Calculated properties

Formula  Symmetry  Method  Result
Zr2SSeTe2  Imm2  N12  mean atomic volume 28.1 Å^3/atom
Sc4Ga3N7  Immm  PET-OMat-S+D3(BJ) (machine-learned potential)  lowest Γ-point phonon frequency excluding acoustic modes (imaginary reported as negative) -78.56 cm^-1
Zr6Ni2ON  C2/m  PBEsol+DMFT  calculated E_gap 0.00 eV
Al2SeS  Pmn21  DFT (r2SCAN)  mass density 2.753 g/cm³; ⟨d_NN⟩ 2.338 Å; unit-cell edge length a 3.726 Å; lattice parameter b 5.719 Å; length of lattice vector c 9.339 Å; Al-site bond length averaged over the 4 nearest neighbours 2.424 Å